At the r2SCAN+rVV10 level, GdYAs2 (space group R-3m) shows a mean atomic volume of 25 Å3/atom. According to r2SCAN+rVV10, CuAuTe (space group C2/m) has a mean atomic volume of 21 Å3/atom. According to r2SCAN+rVV10, MnSbTe3 (space group Pnma) has a mean atomic volume of 30 Å3/atom. According to r2SCAN+rVV10, Ba3CeVS6 (space group R-3c) has a mean atomic volume of 26 Å3/atom.